Computed values

BaOsGeO6 (space group P312), +3.6% shear strain between [1-100] and [11-20] by GGA-PBEsol => energy relative to the unstrained structure 2.875 meV/atom, σ_shear 1.796 GPa
CoFeCl3I (space group P1) by GGA-PBEsol => mean atomic volume 29 Å3/atom
HfZrMo4O16 (space group C2), +1% biaxial strain in the (001) plane, other dimensions held by r²SCAN (remark: doubtful) => hole conductivity effective mass (directional harmonic mean) 2.094 mₑ
SnIr7 (space group Fm-3m), using the Pt7Sn cell parameters by PET-OMat-S (machine-learned potential) => Voigt–Reuss–Hill shear modulus 122.7 GPa, polycrystalline Young's modulus (Hill) 308.4 GPa, stiffness matrix element C11 345.0 GPa, stiffness matrix element C12 145.2 GPa, stiffness matrix element C44 140.7 GPa, νH 0.257